Calculated properties

[DFT-HSE06] β-Si₃N₄ (space group P6₃/m), N interstitial (Nᵢ), charge -2, spin 1/2, about C1 symmetry, nucleus: Si with 5 N at 1.77 to 1.86 Å, 1.79 Å from the atom with the most spin (remark: this charge is never the stable one; the isotropic part lacks core polarization): principal ²⁹Si hyperfine value (smallest in size) = 35.5 MHz, principal ²⁹Si hyperfine value (middle in size) = 44.1 MHz, principal ²⁹Si hyperfine value (largest in size) = 47.4 MHz
[DFT-r2SCAN] a-GaZnO (Ga:Zn = 1:1), Zn atom (bonded to 4 O; 3.70 Å from the defect) at an O vacancy holding one H (charge +1; as H on metal; the missing O was bonded to 2 Ga and 1 Zn; nearest metals Zn at 1.9 Å, Ga at 2.1 Å, Ga at 2.2 Å, Ga at 3.2 Å and Zn at 3.2 Å) (remark: such values missed their lab check; a learned potential made the glass): quadrupole coupling C_Q of ⁶⁷Zn = 22.9 MHz, field-gradient asymmetry η = 0.76
[ωB97M-V//ωB97X-D3(BJ)] the gas-phase dissociation FeI(CO)⁻ → Fe(CO) + I⁻ (remark: not checked against measurements; spin-contaminated; a ground state's spin is unsure): dissociation energy at 0 K = 2.28 eV
[RPBE//r²SCAN+rVV10] initially clean Mo(110) after adsorption of 7.2 Br atoms per nm², removal of one surface atom as MoBr4(g), cell area 0.84 nm² (remark: not checked against measurements; an upper bound): removal energy (at the easiest site found, with any ligands taken from the surface) = 6.18 eV
[transition-state theory on r²SCAN+rVV10] NiAl(110) bearing 4.3 Cl per nm² on the terrace, etch step *AlCl2 + *Cl → AlCl3(g) (the Al is an adatom, and takes Cl from the terrace), cell area 0.92 nm² (remark: not checked against measurements; the products lie above the transition state): log10 of the rate constant of crossing the barrier in s⁻¹ (25 °C) = 6.7, log10 of the rate constant of crossing the barrier in s⁻¹ (250 °C) = 9.3, log10 of the rate constant of crossing the barrier in s⁻¹ (600 °C) = 10.6
[DFT-r2SCAN] low quartz (SiO₂), Cu interstitial defect (Cuᵢ), lowest-energy configuration for each charge state (remark: the supercell may bias an open shell's anisotropy; not checked against measurements): lowest principal value of the elastic dipole (positive if it expands the crystal) (charge +2, Fermi level at the valence band top) = -2.0 eV, middle principal value of the elastic dipole (positive if it expands the crystal) (charge +2, Fermi level at the valence band top) = -1.3 eV, highest principal value of the elastic dipole (positive if it expands the crystal) (charge +2, Fermi level at the valence band top) = 3.6 eV
[DFT-PBEsol] rutile-type TiO₂ with 1 N and 1 F substituted on the O sublattice per 16-formula-unit cell, lowest arrangement found, stress-free, space group Fmm2, the ideal rutile cell's axes a ≤ b, single domain at 0 K and fixed strain (remark: the same calculation in r2SCAN+rVV10 missed its lab check; a very soft mode makes the permittivity uncertain along one axis; functionals disagree over twofold along one direction; functionals disagree on how polar it is; the cell is polar, so this may be a frozen ferroelectric's response; undoped rutile TiO2 comes out much too soft): lowest principal static permittivity = 145, middle principal static permittivity = 206, highest principal static permittivity = 920
[LAK with a full core hole on r²SCAN geometries] amorphous In-Ga oxide (In:Ga = 1:1), O atom (neighbours Ga at 1.86 Å (which has 5 O), Ga at 1.86 Å (4 O), In at 2.26 Å (6 O), In at 2.53 Å (7 O)), defect-free, quenched sample 4, 1 eV broadening, energy scale calibrated to ZnO's measured peak (remark: not checked against measurements; a learned potential made the glass): peak cross-section of the O K-edge absorption (1st of 3 peaks) = 1.05 Mb, peak cross-section of the O K-edge absorption (2nd of 3 peaks) = 0.98 Mb, peak cross-section of the O K-edge absorption (3rd of 3 peaks) = 0.56 Mb
[HSE06 + Boltzmann transport with a constant mean free path] tetragonal niobium ruthenium boride (Nb₃Ru₅B₂) (space group P4/mbm), r2SCAN lattice parameters and atomic positions (remark: the same calculation in r2SCAN missed its lab check; so anisotropic that a polycrystal's value can lie far from the mean): apparent carrier density from the size of the mean Hall coefficient at 295 K = 0.162 ×10²² cm⁻³
[r²SCAN+rVV10] wurtzite-type AlN with scandium on 33.3% of the cation sites, filling adjoining basal planes sequentially, fully relaxed Al₃₂Sc₁₆N₄₈ supercell: volume per cation site = 23.23 Å³, c/a ratio = 1.591, mean internal parameter u = 0.3840
[CCSD(T)//ωB97X-D3(BJ)] gas-phase dissociative electron attachment e⁻ + GaMe(O2CH) → GaMe + O2CH⁻ (remark: not checked against measurements): thermochemical threshold energy at 0 K = -0.31 eV
[RPBE//rev-vdW-DF2] dissociation of adsorbed W(CH₂) into W* and CH₂* on W(110): activation barrier from the adsorbed reactant = 0.22 eV